{"formula": "Ga3SbTe6", "case": "sheet", "xc": "PBEsol", "remark": "doubtful: the gap is so narrow that the bands may be crossed or inverted", "calculated minimum direct energy gap [eV]": 0.486}